| formula | system | theory | remark | gallium-69 hyperfine parameter along the principal axis of weakest coupling [MHz] | ⁶⁹Ga principal hyperfine coupling constant (second largest in magnitude) [MHz] | ⁶⁹Ga principal hyperfine coupling constant (largest in magnitude) [MHz] |
|---|---|---|---|---|---|---|
| wurtzite gallium nitride | complex formed by the gallium vacancy and scandium at the gallium position (V_Ga–Sc_Ga), charge 0, spin 3/2, about Cs symmetry, nucleus: Ga with 4 N at 1.93 to 1.94 Å, 1.94 Å from the atom with the most spin, mean of 2 alike | hybrid DFT (HSE06) | the isotropic part lacks core polarization | -29.5 | -32.9 | -33.5 |